Simulation summary

compound; space group; case; theory; remark; density of states within about 0.4 eV of the Fermi energy [states/eV per atom]
In3AlN2P2; P3m1; neutral Al-on-P antisite (next to 4 In), 32-atom cell; MS-B86bl; -; 0.062
TaNb2W8; C2/m; -; HSE06; -; 0.347
discandium carbide; R-3m, rhombohedral; neutral Vac_C, 36 atoms per supercell; HSE06; doubtful: the average over energy may be far from the value at the Fermi level itself, and can even change the other way; 0.363
BaTaSe3; P63/mmc, hexagonal; -; BEEF-vdW; -; 0.388